Q: What does PBE give for ordered SnS0.25Se0.25Te0.5 (#10) ((001) biaxial strain, ε = +3%)?
A: The E_strain is 9.470 meV/atom and the direction-averaged in-plane stress σ_ip (positive for tension) is 1.812 GPa.

Task: estimate the SevenNet-l3i5 (machine-learned potential) result for Ti2NbHfO8 (#8) ((001) biaxial strain, ε = +1.5%).
Answer: E_strain 5.013 meV/atom and direction-averaged in-plane stress σ_ip (positive for tension) 3.889 GPa

Task: estimate the SevenNet-0 (machine-learned potential) result for VP2O7 (#4) (+2.4% (100) biaxial strain, out-of-plane dimension fixed).
Answer: E_strain 4.881 meV/atom and direction-averaged in-plane stress σ_ip (positive for tension) 2.653 GPa

Task: estimate the PBE result for HfTi3O8 (Cm) (-2.25% biaxial strain in the (001) plane) (remark: doubtful).
Answer: E_strain 10.71 meV/atom

Task: estimate the PET-OMAD-S (machine-learned potential) result for Ga3AsSb2 (#44) (-2.4% strain applied along the [100] axis).
Answer: E_strain 3.795 meV/atom and uniaxial stress (tension positive) -1.965 GPa

Task: estimate the rev-vdW-DF2 result for VIn2PO8 (#38) ((001) biaxial strain, ε = +1.2%).
Answer: E_strain 2.264 meV/atom and direction-averaged in-plane stress σ_ip (positive for tension) 2.252 GPa

Q: What does SevenNet-l3i5 (machine-learned potential) give for Ti2ZrPb3O9 (#99) ((001) biaxial strain, ε = +0.75%)?
A: The E_strain is 0.430 meV/atom and the direction-averaged in-plane stress σ_ip (positive for tension) is 0.596 GPa.

Q: What does EAM (force field) give for Al3Zr4 (#191) ((0001) biaxial strain, ε = -2.4%) (remark: doubtful: it relaxed to a cell whose proportions differ from the given one's by over 8%)?
A: The E_strain is 13.08 meV/atom and the direction-averaged in-plane stress σ_ip (positive for tension) is -4.369 GPa.

Task: estimate the Stillinger-Weber (force field) result for ordered Hg0.5Zn0.5S (#160) ((0001) biaxial strain, ε = +2%).
Answer: E_strain 7.417 meV/atom and direction-averaged in-plane stress σ_ip (positive for tension) 2.608 GPa

Q: What does PBEsol give for ordered Sn0.25Ge0.25Si0.5O2 (#6) ((001) biaxial strain, ε = +2%)?
A: The E_strain is 8.430 meV/atom and the direction-averaged in-plane stress σ_ip (positive for tension) is 7.482 GPa.

Task: estimate the PET-OMat-S (machine-learned potential) result for ferroelectric LiNbO3 (R3c) (-0.5% biaxial strain in the (10-10) plane).
Answer: E_strain 0.379 meV/atom and direction-averaged in-plane stress σ_ip (positive for tension) -1.107 GPa

Task: estimate the GFN1-xTB (tight binding) result for ordered InP0.6As0.4 (#8) (-1.2% strain applied along the [010] axis).
Answer: E_strain 0.721 meV/atom and uniaxial stress (tension positive) -0.719 GPa